Computed values

Crystal; Symmetry; Method; Result
Mo₂CrTe₄Se₂; R3m, rhombohedral; r2SCAN+rVV10; "average atomic basin volume of chromium from Bader analysis 10.8 Å3; average atomic basin volume of molybdenum from Bader analysis 15.9 Å3; average atomic basin volume of tellurium from Bader analysis 29.3 Å3; average atomic basin volume of selenium from Bader analysis 26.5 Å3"
Hf-Fe-Ga compound Hf₆Fe₅Ga; Immm, orthorhombic; r²SCAN; "average QTAIM charge of Hf 1.25 e; average QTAIM charge of Fe -1.26 e; average QTAIM charge of Ga -1.17 e"
Ta2FeRh; P4/mmm; r²SCAN; "Ta 5d projected DOS at the Fermi level (states/eV per Ta atom) 1.13; Fe 3d projected DOS at the Fermi level (states/eV per Fe atom) 0.56; Rh 4d projected DOS at the Fermi level (states/eV per Rh atom) 0.81"
Y-Rh-Al compound YRhAl₄; Cmcm, orthorhombic; r²SCAN; "real part of the dielectric constant at a wavelength of 633 nm -4.0; Im(ε) at 633 nm 23"
calcium aluminum antimonide (Ca₃AlSb₃); Pnma, orthorhombic; r2SCAN+rVV10; "second-order elastic constant C44 28.4 GPa; second-order elastic constant C55 28.6 GPa; second-order elastic constant C66 30.3 GPa"
barium calcium titanium oxide (Ba₃CaTi₂O₈); P-3m1, trigonal; r²SCAN; electron band mass 1.60 m_e
SrCa2VCl8; P2/m; r2SCAN+U+rVV10; "minimum V–Cl interatomic distance 2.51 angstrom; minimum Ca–Cl interatomic distance 2.73 angstrom; minimum Sr–Cl interatomic distance 2.83 angstrom"
GeAsTe₂; Pmmm, orthorhombic; r2SCAN+rVV10; calculated electronic band gap 0.00 eV
HfIn; P4/mmm; r²SCAN; bulk modulus 107 GPa
Ni-Pt-Sn compound Ni₅PtSn₂; I4/mmm, tetragonal; r²SCAN; "average QTAIM charge of Ni -0.10 e; average QTAIM charge of Pt -0.91 e; average QTAIM charge of Sn 0.71 e"
Y-Ga-Bi compound Y₅Ga₂Bi; I4/mcm, tetragonal; r²SCAN; "bare plasma frequency ωpl 2.07 eV; √⟨v_F²⟩ 2.53 ×10⁵ m/s; resistivity–mean free path product (ρλ) 31.3 ×10⁻¹⁶ Ω m²; lowest Drude plasma frequency 1.88 eV; ħω_p (max) 2.41 eV; figure of merit ρλ along the optimal transport axis 23.0 ×10⁻¹⁶ Ω m²"
W-Ni-Rh-Pt compound WNiRhPt; I-4m2, tetragonal; r²SCAN; "R at λ = 450 nm 65 %; R at λ = 550 nm 59 %; R at λ = 633 nm 60 %; R at λ = 650 nm 60 %"
ZnSnO2; C2/m; r2SCAN shifted to the HSE06 gap; "calculated onset energy in excess of the band gap Eg 0.44 eV; photon energy at which the direct absorption coefficient reaches 10 μm⁻¹ 3.08 eV; optical absorption coefficient for vertical transitions at a wavelength of 589 nm 0.00 per μm; limiting efficiency of a 0.5-micrometre-thick solar cell based on the direct absorption spectrum 5.4 %"
NbAsSe₅; P2₁/m, monoclinic; r2SCAN+rVV10; bulk modulus 34 GPa
CaRhIrGa2; P4/nmm; r²SCAN; "bare plasma frequency ωpl 3.86 eV; √⟨v_F²⟩ 5.55 ×10⁵ m/s; resistivity–mean free path product (ρλ) 19.2 ×10⁻¹⁶ Ω m²; lowest Drude plasma frequency 2.81 eV; ħω_p (max) 4.29 eV; figure of merit ρλ along the optimal transport axis 15.7 ×10⁻¹⁶ Ω m²"
SrCaPd2; P4/mmm; r²SCAN; "minimum Ca–Pd interatomic distance 3.01 angstrom; minimum Sr–Pd interatomic distance 3.25 angstrom"